Crystal  Space group  Case  Method  Remark  Result
Zn2Sn2GeO8  C2/m  (100) surface, 10.4 Å film  HSE06@PBE  -  calculated band gap 3.60 eV
6H-Ta2Ba4O9  P63/m  point defect Ge_{Ta}, 1 in 4  DFT-r2SCAN  -  substitution energy 7.29 eV
manganese arsenide (Mn3As)  P21/m  -  DFT-r2SCAN  doubtful: the cells may be in different spin or electronic states, so their differences needn't come from the stated change  density of states within about 0.4 eV of the Fermi level 0.458 states/eV per atom; spin polarisation near the Fermi level -7.53 %
magnesium scandium iridium boride (Mg2Sc2Ir4B)  I4/mmm  -  DFT-HSE06  -  calculated band gap 0.00 eV
calcium tin oxide (Ca6Sn2O)  P-3m1  -  MACE-MPA-0 (machine-learned potential)  -  volume 26.6 Å³/atom
intermetallic Nb6Mo5Mn  Immm  point defect Mn_{Mo}^{0} (site 1 of 3), 24-atom cell  DFT-r2SCAN  -  mean outward shift of the defect site's first shell of neighbours -0.032 Å; largest shift of a host atom 0.035 Å
calcium cadmium copper oxide (Ca4Cd3CuO8)  I4/mmm  -  MACE-MPA-0 (machine-learned potential)  -  volume 14.0 Å³/atom
lanthanum iridium germanide (La2IrGe)  -  slab model of the (100) surface, about 11 Å thick (on the ordered crystal's own axes)  DFT-HSE06  -  density of states within about 0.2 eV of the Fermi level 0.580 states/eV per atom